Computed values

Cu2GeS3 (space group Cmc2_1) by r2SCAN => vibrational free energy at 50 K 38 meV atom⁻¹, vibrational free energy at 100 K 35 meV atom⁻¹, vibrational free energy at 200 K 18 meV atom⁻¹, vibrational free energy at 298 K -9 meV atom⁻¹, vibrational free energy at 600 K -132 meV atom⁻¹, vibrational free energy at 1000 K -355 meV atom⁻¹
TlYSe2 (space group R-3m) by r²SCAN+rVV10 => vibrational free energy at 50 K 19 meV atom⁻¹, vibrational free energy at 100 K 11 meV atom⁻¹, vibrational free energy at 200 K -18 meV atom⁻¹, vibrational free energy at 298 K -59 meV atom⁻¹, vibrational free energy at 600 K -230 meV atom⁻¹, vibrational free energy at 1000 K -516 meV atom⁻¹